r2SCAN ΔSCF on r2SCAN+rVV10 geometries gives an O atom (in C3H7O; bonded to C, and to Si of the surface) of reacted acetone (turned into C3H7O (with H from the slab, on Si)) on Si0.5Ge0.5(100)-(2×1), with one H on each dimer atom (coverage 0.82 per nm²) (remark: one random arrangement of the alloy; other products may be lower) a core-level O 1s binding energy (from the vacuum level of the adsorbate-free surface, calibrated to one measured line) of 536.10 eV.

r2SCAN ΔSCF on r2SCAN+rVV10 geometries predicts that a C atom (in C2H5; bonded to 3 H and C) of the adsorbed product of the step ZnEt2 → ZnEt* + Et* on (2×2)-O/Ru(0001) (0.25 ML, hcp hollow) (areal coverage of 0.99 per square nanometer) (remark: not checked against measurements; the product may have lower forms) has a core-level C 1s binding-energy shift (relative to C bonded to 3 H and C in gaseous ZnEt2, after adding the adsorbate-free surface's work function) of -0.81 eV, an initial-state part of the C 1s shift (relative to C bonded to 3 H and C in gaseous ZnEt2, after adding the adsorbate-free surface's work function) of 1.89 eV and a final-state (screening) part of the C 1s shift (relative to C bonded to 3 H and C in gaseous ZnEt2, after adding the adsorbate-free surface's work function) of -2.70 eV.

r2SCAN+rVV10 predicts that an inhibitor layer of pyridine (bound by pyridine → C5H4N* + H*) on clean (001) surface of C54-type TiSi$_{2}$ (surface cell area 1.57 nm², 0.6 molecules nm⁻²) (remark: the slab has a lower form) has a work function of 3.49 eV.

r2SCAN on HSE06 geometries predicts that C on Si's site next to C on Si's site in β-Si3N4 (P63/m) (charge +1, spin 1/2, about Cs symmetry, nucleus: Si with 4 N at 1.72 to 1.76 Å, 3.11 Å from the atom with the most spin, mean of 2 alike) (remark: the isotropic part lacks core polarization) has an isotropic ²⁹Si hyperfine coupling a of 3.16 MHz and an axial ²⁹Si hyperfine coupling b (A∥ = a + 2b) of -0.61 MHz.

r2SCAN+rVV10 predicts that a single W adatom on uncoated TiN(100) (without surface reaction) (remark: this method missed its lab check) has a binding energy against the free atom (positive if bound) of 3.26 eV.

r2SCAN + SOC + Boltzmann transport with a constant mean free path gives Nb$_{2}$Se (C2/m, no. 12) (relaxed using the r2SCAN functional, b the shortest axis and a the longest) (remark: the same calculation in r2SCAN missed its lab check) an ordinary weak-field Hall coefficient at 295 K (negative if electron-like) (averaged over directions) of -6.60 ×10⁻¹⁰ m³/C.

rev-vdW-DF2 predicts that Ir(acac)(CO)2 adsorbed on Ir(111) precovered with 2.5 acac per nm² (1.61 nm² cell, acac: acetylacetonate) has a net Bader charge on the adsorbate of -0.47 e, a work function change on adsorption of -0.38 eV and a highest harmonic wavenumber of the adsorbate of 3099 cm-1.

r²SCAN predicts that substitutional H on an O site (H_O) in low-density amorphous InGaZnO$_{4}$ (5.53 g/cm³) (defect charge 0, H bridging Ga and In at 1.67 and 2.00 Å respectively, H to nearest O 2.46 Å) (remark: a learned potential made the glass) has a Bader charge of H of -0.48 e.

r2SCAN+rVV10 on rescaled rev-vdW-DF2 geometries predicts that S in place of one Si atom in the top plane of the Ru/Si-terminated CsCl-type RuSi(110) surface (S does not stay on-site when relaxed) (remark: the same calculation in rev-vdW-DF2 missed its lab check on pure metals) has a substitution energy (S taken from gaseous H2S minus H2, Si returned to solid Si) of 0.45 eV and a segregation energy (from the like site 4.2 Å deep, negative if this site is favored) of -1.99 eV.

r2SCAN+rVV10 predicts that hydroxylated β-Ga$_{2}$O$_{3}$(010) (starting terminal/bridging OH = 5.8/5.8 nm⁻²) with Br substituting for OH at a coverage of 8.7 Br nm⁻² (periodic surface cell, 1.37 nm² in area) (remark: a rebuilt layer, which a real surface needn't reach) has a shift of the vacuum level from the unmodified surface (against the potential deep in the slab) of 1.84 eV.

LDA on r2SCAN+rVV10 geometries predicts that a free-standing (110) film of 8 cation layers cut from polar orthorhombic (Pca21) HfO2 (polar axis c, with 1 HF taken up on each face per 36 Å² cell) (remark: not checked against measurements) has a surface energy (mean of both faces, relative to the crystal and free HF at 0 K) of 0.6 J/m², an energy relative to the bulk monoclinic (P21/c) phase and free HF at 0 K of 216.5 meV per cation, an energy of the crystal that it was cut from relative to the bulk monoclinic (P21/c) phase of 48.6 meV per cation and an energy change from the bare film (per HF taken up, negative if favorable) of -2.922 eV.

r²SCAN gives a free-standing 3.04 nm thick (100) film of Cu (Fm-3m) (17 atomic layers) a relaxed interlayer spacing (layers 1 and 2 from the top) of 1.738 Å, a relaxed interlayer spacing (layers 2 and 3 from the top) of 1.799 Å and a relaxed interlayer spacing (layers 3 and 4 from the top) of 1.790 Å.